Calculated properties

[r²SCAN with semicore states] InGaZnO4 (amorphous, quench rate = 3 K/ps), In atom (bonded to 5 O at 2.06 to 2.26 Å) (the higher in coupling of 2 such), quenched structure 1, no defects (remark: such values missed their lab check, which had only other elements; a learned potential made the glass): ¹¹⁵In quadrupolar coupling constant C_Q = 375 MHz
[rev-vdW-DF2] cluster of 3 ruthenium atoms on an octahedrally coordinated (1T) HfS2 monolayer, adsorption only, no surface reaction (remark: the same calculation in r2SCAN+rVV10 missed its lab check; a much lower form may have been missed; rests on an intact structure that is metastable against reacting with the surface; the heaped form may be barely stable, or a saddle): energy of the heaped or upright form less the flat-lying form = 4.53 eV
[PBE0-D3(BJ) on r²SCAN+rVV10 geometries] P-doped silica glass (PSG, atomic P/Si = 1/8, Si32P4O74 supercell), one Ar atom, at the bottleneck of one simulation cell, within a ring of 7 Si, 2 P and 9 O, centered 1.83 Å from the nearest atom of the unperturbed glass, shortest contact Ar···O 2.58 Å (remark: not checked against measurements; the glass is a bond-switching model): energy barrier for permeation from the gas phase to the highest saddle point on the most favourable path through the glass = 1.47 eV, diffusion barrier (highest point on the lowest-barrier path through the glass, relative to the lowest-energy site) = 1.67 eV
[optB88-vdW//r²SCAN+rVV10] bare Mo(110) slab, reaction Ru(dmpd)2 → C14H21Ru* + H* (by C-H scission; Ru(dmpd)2 = bis(2,4-dimethylpentadienyl)ruthenium), slab cell with a surface area of 1.12 nm² (remark: not checked against measurements): reaction energy from the separated reactants to the adsorbed products, with the surface annealed = -5.11 eV
[transition-state theory on rev-vdW-DF2//r²SCAN+rVV10] amorphous HfO2 with 6.7 OH per nm², reaction [C4H9O3P]H* + Hf(NEtMe)4 → [C4H9O3P]Hf(NEtMe)3* + HNEtMe (Hf(NEtMe)4 = tetrakis(ethylmethylamido)hafnium) at a full inhibitor layer of butylphosphonic acid (bound by BuPO3H2 + OH* → PC4H10O3* + H2O; 3.3 per nm²), less one molecule per cell,, 1.19 nm² cell, gas at 10 Pa (remark: not checked against measurements; an unconfirmed saddle; one patch of a glass that a learned potential made; other bonds change too; the separated products may be too high; with estimated vibrations): log10 of the site-normalized net reaction rate in s⁻¹ at 150 °C, with competing channels neglected = 0.2, log10 of the site-normalized net reaction rate in s⁻¹ at 250 °C, with competing channels neglected = -0.9, log10 of the site-normalized net reaction rate in s⁻¹ at 350 °C, with competing channels neglected = -1.6
[r²SCAN on PBEsol geometries] Al3Sc (space group Pm-3m), randomly placed interstitial N atoms, 5.8 per 100 lattice sites: DOS at E_F = 0.33 states/(eV atom)
[scalar-relativistic PBE0] isolated neutral Rh–Cd atom pair, lowest-energy state found, with respect to the isolated atoms (remark: not checked against measurements): pair potential V(r) at r = 0.8 Å = 588.4 eV, pair potential V(r) at r = 0.9 Å = 360.0 eV, pair potential V(r) at r = 1 Å = 230.3 eV, pair potential V(r) at r = 1.1 Å = 150.0 eV, pair potential V(r) at r = 1.2 Å = 98.23 eV, pair potential V(r) at r = 1.3 Å = 64.29 eV
[r²SCAN with semicore states] amorphous phase of In-Ga-Zn-O with 5:1:3 cation stoichiometry, O atom (bonded to 3 In and 1 Zn at 2.07 to 2.22 Å), quenched structure 4, no defects (remark: such values missed their lab check; a learned potential made the glass): ¹⁷O C_Q = -2.34 MHz
[scalar-relativistic r²SCAN] isolated neutral Zn–Tc atom pair, lowest of the calculated electronic states: highest occupied orbital eigenvalue ε_H at 1.3 Å = -4.60 eV, highest occupied orbital eigenvalue ε_H at 1.4 Å = -4.20 eV, highest occupied orbital eigenvalue ε_H at 1.5 Å = -4.41 eV, highest occupied orbital eigenvalue ε_H at 1.6 Å = -4.23 eV, highest occupied orbital eigenvalue ε_H at 1.8 Å = -3.92 eV, highest occupied orbital eigenvalue ε_H at 2 Å = -3.64 eV
[r²SCAN + T-matrix and Boltzmann transport] beta-gallium sesquioxide, O vacancy, 3-fold O site (2 tetrahedral Ga neighbors), q = +2, without phonon–carrier scattering, isotropic average (remark: this method missed its lab check on dopants that give free carriers; the defect's scattering is probably a little low; a lower structure may have been missed; this charge state may not be the stable one): κ_lat(300 K) at a defect concentration of 1×10¹⁷ cm⁻³ = 18.7 W/(m·K), κ_L at room temperature with 1 × 10¹⁸ defects/cm³ = 18.6 W/(m·K), phonon contribution to the thermal conductivity at room temperature with 1 × 10¹⁹ defects per cm³ = 17.9 W/(m·K), lattice thermal conductivity at room temperature for a defect concentration of 1 × 10²⁰ cm⁻³ = 13.8 W/(m·K), lattice thermal conductivity κ_L (300 K, 1e21 defects/cm³) = 7.16 W/(m·K)
[RPBE//rev-vdW-DF2] the reaction Al(CH3CH(CH2)CH3)Cl* → Al(CH3CH(CH2)CH3)* + Cl* on Al/Ir-terminated IrAl(110) (remark: this method puts whole depositions too far uphill): reaction energy at infinite separation of the adsorbed species = 0.10 eV
[RPBE//rev-vdW-DF2] AlCl3I* → AlCl3* + I* on the Al-terminated Al3Ta(110) surface: activation barrier relative to the adsorbed reactant = 0.66 eV
[GGA-PBEsol] tetragonal polymorph of ZrO2 (P42/nmc), film constrained in plane to the (101) net of the polar phase, biaxially strained by -1%, in its own energetically favored orientation (remark: the same calculation in r2SCAN+rVV10 missed its lab check): ε_r^S (static, mean) = 45.6, zero-frequency out-of-plane permittivity, strain-clamped, with the fourfold axis roughly 45° from the film normal = 41.8, lowest eigenvalue of the clamped static dielectric tensor = 19.5, intermediate principal static dielectric constant (strain-clamped) = 55.6, largest principal static relative permittivity ε^S = 61.8
[PBEsol + defect scattering theory] Zr4Al3 (space group P6/mmm), Zr_Al defect (remark: not checked against measurements): Tr(Δρ_0)/(3c) (c → 0) = 48.7 μΩ cm per at.%
[r²SCAN on r²SCAN+rVV10 geometries] freestanding Hf0.5Zr0.5O2 membrane with (011) faces and 8 cation layers, derived from the polar oIII polymorph (Pca2_1), polar axis along c, alternating Hf and Zr planes, 4 H2O adsorbed on each surface and 1 H⁺ transferred from the positive to the negative surface per 37 Å² cell (remark: not checked against measurements; some molecules are loosely bound and turn easily; sensitive to the arrangement of H): vacuum level on the side the polarization points toward minus that on the opposite side = 1.26 eV
[optB88-vdW//rev-vdW-DF2] RuCl(CO)_ad → RuCl_ad + CO_ad on C-precovered RuAl(100) (Al-term., 5.6 C_ad/nm²), lateral cell area: 1.07 nm² (remark: this method puts whole depositions too far uphill; the surface itself rearranges; the layer rearranges into a higher form than its reference, and a lower one may exist): reaction energy at infinite separation of the adsorbed species = 0.28 eV
[B2GP-PLYP-D3(BJ)//ωB97X-D3(BJ)] the gas-phase ion-pair formation e⁻ + GeFCl2 → GeFCl⁺ + Cl⁻ + e⁻ (remark: not checked against measurements): thermochemical reaction threshold ΔE(0 K) = 8.95 eV
[r²SCAN+rVV10] H/Si(100)-(2×1) at 1 ML coverage (one H on each dimerized Si), band of the symmetric Si-Cl stretch of Cl bonded to Si (mixed with the Si-Si stretch of Si bonded to C, two Cl and Si; one mode per cell) at the reacting site after the step Si-H* + Si(nPr)Cl3 → Si-Si(nPr)Cl2* + HCl, A_cell = 1.2 nm² (remark: the product may have lower forms): harmonic frequency ω = 516 1/cm, harmonic vibrational frequency upon H-to-D isotopic substitution = 489 1/cm
[r²SCAN with HSE06 band edges] wurtzite aluminium nitride, Pt_i defect, best-case growth conditions for incorporation, μ_Pt = -0.25 eV with the elemental standard state as zero (remark: a lower state may be missing; not converged with the cell's size; not checked against measurements): E_form at the VBM (q = -2) = 18.44 eV
[harmonic transition-state theory on rev-vdW-DF2] SiH3CH3* → SiH2CH3* + H* on the Si-terminated CoSi2(111) surface (remark: this method missed its lab check on barriers): log10 of the rate constant of the forward reaction in s⁻¹ at 200 °C = 8.0, log10 of the rate constant of the forward reaction in s⁻¹ at 300 °C = 8.7, log10 of the rate constant of the forward reaction in s⁻¹ at 400 °C = 9.1, log10 of the reverse reaction rate per site in s⁻¹ at unit coverages and 300 °C = 1.4, log10 of the reactive sticking probability at 300 °C = -3.9
[ωB97X-D3(BJ)] gaseous GaCl2(NMe2), name: dichloro(dimethylamido)gallium: net atomic charge of gallium in the Hirshfeld scheme = 0.54 e, Hirshfeld (stockholder) charge of each Cl atom = -0.20 e, sum of Hirshfeld atomic charges in the dimethylamido ligand = -0.13 e
[r²SCAN] nickel monoaluminide (space group Pm-3m), free-standing [100] nanowire (d = 0.79 nm), 12 atoms/cell, cell formula Al6Ni6 (remark: magnetic here, unlike the bulk, perhaps spuriously; functionals differ widely on its moments; its moments gain little, and may vanish with more k-points): DOS at E_F = 0.557 states/(eV atom)
[B2GP-PLYP-D3(BJ)//ωB97X-D3(BJ)] gaseous Ir(O)H⁻, doublet, anion of: hydridooxoiridium: ΔE_el(doublet → quartet) = 0.59 eV
[GGA-PBEsol] K3Au5Pb (space group Imma), relaxed using the r2SCAN functional, a the shortest axis and b the longest: Sharvin conductance per unit area through the (001) plane = 0.134 ×10¹⁵ S/m², Sharvin conductance per unit area through the (100) plane = 0.229 ×10¹⁵ S/m², Sharvin conductance per unit area through the (010) plane = 0.113 ×10¹⁵ S/m², Sharvin conductance per unit area through the (110) plane = 0.225 ×10¹⁵ S/m², Sharvin conductance per unit area through the (101) plane = 0.209 ×10¹⁵ S/m², Sharvin conductance per unit area through the (011) plane = 0.131 ×10¹⁵ S/m²